First-principles data

| compound | space group | functional | d ln μ/d ln V of the magnetic moment μ | hydrostatic bulk modulus [GPa] |
|---|---|---|---|---|
| Ni15Co | P4/mmm, #123 | r2SCAN | 0.56 | 218 |
| CrBaS2 | P4/nmm, #129 | r2SCAN | 0.12 | 55.4 |
| Sc6Sn2P | P-62m | r2SCAN | 1.76 | 80.2 |
| TiLa8 | I4/mmm, #139 | r2SCAN | 1.47 | 25.9 |